{"formula": "CdSnAsSb", "sg": "R3m, no. 160", "xc": "DFT-LDA", "density of states within about 0.2 eV of the Fermi energy [states/eV per atom]": 0.067}
{"formula": "ordered Be2Zr0.5Ti0.5", "sg": "Immm, no. 71", "case": "under biaxial strain of +0.5% in the (001) plane", "xc": "HSE06 hybrid DFT", "density of states within about 0.2 eV of the Fermi energy [states/eV per atom]": 0.379, "E_strained − E_unstrained [meV/atom]": 0.605, "half-trace of the in-plane stress tensor (compression negative) [GPa]": 1.512}
{"formula": "Ag-Ni-Sn compound Ag2Ni3Sn2", "sg": "R-3m, no. 166", "xc": "r2SCAN meta-GGA", "density of states within about 0.2 eV of the Fermi energy [states/eV per atom]": 0.438}
{"formula": "LiLuZn", "sg": "P-62m", "xc": "HSE06 hybrid DFT", "density of states within about 0.2 eV of the Fermi energy [states/eV per atom]": 0.569}
{"formula": "Hf-Zn-Ni-Al compound Hf2ZnNi3Al2", "sg": "P-4m2, no. 115", "xc": "r2SCAN meta-GGA", "density of states within about 0.2 eV of the Fermi energy [states/eV per atom]": 0.455}
{"formula": "BiAsS", "sg": "C2/m", "case": "at 1 GPa", "xc": "rVV10", "remark": "doubtful", "density of states within about 0.2 eV of the Fermi energy [states/eV per atom]": 0.071}
{"formula": "CaRh2TlPb", "sg": "I4mm", "case": "at 5 GPa", "xc": "OFR2", "density of states within about 0.2 eV of the Fermi energy [states/eV per atom]": 0.425}
{"formula": "PdNiAgIn2", "sg": "P3m1", "case": "at 4 GPa", "xc": "DFT (PBEsol)", "density of states within about 0.2 eV of the Fermi energy [states/eV per atom]": 0.519, "ħω_p (directional average) [eV]": 6.315, "bare in-plane plasma frequency ωp,ab [eV]": 6.702, "Drude plasma frequency for light polarized along c [eV]": 5.462, "ρ0λ averaged over transport directions [10⁻¹⁶ Ω m²]": 9.294, "in-plane ρ0 × λ (⊥ c) [10⁻¹⁶ Ω m²]": 8.663}
{"formula": "tungsten digermanide (WGe2)", "sg": "I4/mmm, no. 139", "xc": "DFT (PBEsol)", "density of states within about 0.2 eV of the Fermi energy [states/eV per atom]": 0.287, "avg. Fermi velocity vF [10⁵ m/s]": 4.591, "G_Hill [GPa]": 145.6, "Young's modulus (Voigt–Reuss–Hill average) [GPa]": 348.7, "C11 [GPa]": 342.5, "C12 [GPa]": 132.5}
{"formula": "Sc-Rh-Zn compound ScRhZn2", "sg": "I4/mmm, no. 139", "case": "lattice fixed to that of ScRhCu2", "xc": "r2SCAN meta-GGA", "density of states within about 0.2 eV of the Fermi energy [states/eV per atom]": 0.246, "avg. Fermi velocity vF [10⁵ m/s]": 8.190, "ħω_p (directional average) [eV]": 5.697, "bare in-plane plasma frequency ωp,ab [eV]": 6.070, "Drude plasma frequency for light polarized along c [eV]": 4.869, "ρ0λ averaged over transport directions [10⁻¹⁶ Ω m²]": 12.95}
{"formula": "Mo2Si", "sg": "P-3m1", "xc": "HSE03", "density of states within about 0.2 eV of the Fermi energy [states/eV per atom]": 0.545, "avg. Fermi velocity vF [10⁵ m/s]": 6.104}
{"formula": "hcp Ru", "sg": "P63/mmc", "case": "+3% uniaxial strain along [0001]", "xc": "DFT-LDA", "density of states within about 0.2 eV of the Fermi energy [states/eV per atom]": 0.799, "avg. Fermi velocity vF [10⁵ m/s]": 6.627, "stress along the uniaxial loading direction (positive for tension) [GPa]": 18.73}